First-principles data

SnGeN2 in Ima2 was studied in DFT (PBE) (remark: doubtful: it includes the strain energy of another functional's geometry), where its energy of formation equals 0.13 eV/atom.